Computed values

compound, symmetry, system, lab value, functional, remark, defect formation energy [eV]
trigonal Sc3NiGa3Si2, "P31m, trigonal", "neutral Ni-on-Si antisite, 27-atom simulation cell, with respect to the elemental phases", -, DFT-PBEsol, -, -0.19
Ta13Nb3, Amm2, "neutral Ta vacancy (site 3 of 7), 32-atom cell, Ta-rich", -, DFT-r2SCAN, -, 2.93
Zn7SSe6, Imm2, "neutral Zn vacancy (site 2 of 4), 28-atom cell, from the pure elements", -, DFT-r2SCAN, -, 3.85
TiPd9Al2, P4/mmm, "neutral Pd-on-Al antisite, 48-atom cell, from the pure elements", -, DFT-PBEsol, -, 2.77
BaCaCuBiO5, P4mm, "neutral Ca vacancy, 36-atom cell, from the pure elements", -, r2SCAN+rVV10, -, 7.42
Rh3CuAl4, Pmmm, "neutral Cu vacancy, 32-atom cell, from the pure elements", -, DFT-PBEsol, -, 0.44
orthorhombic Ba2Ga3Si, "Fmmm, orthorhombic", "neutral Ga-on-Si antisite, 24-atom simulation cell, with respect to the elemental phases", -, DFT (LDA), doubtful: it includes the strain energy of another functional's geometry, 0.08
tetragonal Ca4Ag3Bi8, "P-4m2, tetragonal", "neutral vacancy on the Bi sublattice (site 2 of 4), 30-atom simulation cell, with respect to the elemental phases", -, DFT-r2SCAN, doubtful: it includes the strain energy of another functional's geometry, -0.02
cubic Zr, "Fm-3m, cubic", "neutral Zr vacancy, 27-atom simulation cell, with respect to the elemental phases", "Zr (β (bcc), Im-3m): vacancy formation energy = 1.75 eV", DFT-r2SCAN, -, 2.24
rhombohedral ZnBi2MnO6, "R3, rhombohedral", "neutral H interstitial, 30-atom simulation cell, with respect to the elemental phases", -, GAM, doubtful: it includes the strain energy of another functional's geometry, 0.08
orthorhombic InGa5P2As4, "Pmm2, orthorhombic", "neutral Ga-on-P antisite (site 2 of 2), 24-atom simulation cell, with respect to the elemental phases", -, r2SCAN+D3(BJ), doubtful: it includes the strain energy of another functional's geometry, 2.48
ScPtPdNi, Pmmm, "neutral Pt-on-Sc antisite, 32-atom cell, from the pure elements", -, DFT-r2SCAN, -, 3.42
hexagonal Rb3OI, "P63/mmc, hexagonal", "neutral vacancy on the Rb sublattice, 30-atom simulation cell, with respect to the elemental phases", -, DFT-r2SCAN, -, 2.06
tetragonal ZrGaSe, "P4/nmm, tetragonal", "neutral Se-on-Ga antisite, 24-atom simulation cell, with respect to the elemental phases", -, r2SCAN-L, doubtful: it includes the strain energy of another functional's geometry, -1.31
trigonal CsFeMo2O8, "P-3, trigonal", "neutral vacancy on the Mo sublattice, 36-atom simulation cell, with respect to the elemental phases", -, DFT-PBEsol, not the ground state, 9.81
tetragonal Hf2ZrPd9, "P4/mmm, tetragonal", "neutral Zr-on-Hf antisite, 24-atom simulation cell, with respect to the elemental phases", -, PET-OMat-S (machine-learned potential), -, 0.22
triclinic In7P2Sb5, "P1, triclinic", "neutral vacancy on the P sublattice (site 1 of 2), 28-atom simulation cell, with respect to the elemental phases", -, vdW-DF3-opt1, doubtful: it includes the strain energy of another functional's geometry, 1.96
tetragonal Mo5Cr4, "I4/mmm, tetragonal", "neutral vacancy on the Cr sublattice, Cr-rich case, periodic cell with 27 atoms", -, OFR2, doubtful: it includes the strain energy of another functional's geometry, 2.85
rhombohedral V2Mo2Al3, "R-3m, rhombohedral", "neutral vacancy on the vanadium sublattice, 28-atom simulation cell, with respect to the elemental phases", -, DFT-HSE06, doubtful: it includes the strain energy of another functional's geometry, 2.33
monoclinic ordered Hg0.2Zn0.8Se0.4Te0.6, "Cm, monoclinic", "neutral vacancy on the Se sublattice (next to 1 Hg and 3 Zn), 30-atom simulation cell, with respect to the elemental phases", -, DFT-r2SCAN, -, 1.82
tetragonal Ca2HfPt7P3, "I-4m2, tetragonal", "neutral Hf-on-Ca antisite, 26-atom simulation cell, with respect to the elemental phases", -, DFT-r2SCAN, -, 1.58
orthorhombic Sr4Ti4O11, "Pmm2, orthorhombic", "neutral vacancy on the Sr sublattice (site 1 of 4), 38-atom simulation cell, with respect to the elemental phases", -, DFT-HSE06, doubtful: it includes the strain energy of another functional's geometry, 2.49
In6NAs5, P3m1, "neutral In-on-As antisite (site 5 of 5), 36-atom cell, from the pure elements", -, DFT-r2SCAN, -, 2.30
cubic Co4InSe8, "F-43m, cubic", "neutral vacancy on the Co sublattice, 26-atom simulation cell, with respect to the elemental phases", -, PET-OMat-S (machine-learned potential), -, 2.11